First-principles data

At the HSE06 level, Ni at an interstitial site (Ni_{i}) in Al7BN8 (space group Cm) (ordered phase of the alloy) shows a nearest-neighbour Ni–N distance, charge state +2 of 1.82 Å, a nearest-neighbour Ni–B distance, charge state +1 of 1.85 Å, a nearest-neighbour Ni–B distance, charge state 0 of 1.79 Å and a nearest-neighbour Ni–B distance, charge state -2 of 1.91 Å.